crystal	space group	case	functional	electronic DOS in a window of about ±0.2 eV centered on the Fermi energy [states/eV per atom]
WMoGe4	P4/mmm	(110) surface, 4.7 Å film	hybrid DFT (HSE06)	0.500
Mg2 Tl1	P-62m, #189	(10-10) facet, film thickness 21.1 Å	HSEsol	0.297
Pd2 Pt1 Zr1	Cmcm, #63	(001) facet, film thickness 6.9 Å	DFT (r2SCAN)	0.379
N2 Sc2 Zr1	R-3m, #166	(11-20) facet, film thickness 6.4 Å	r²SCAN+SOC	0.614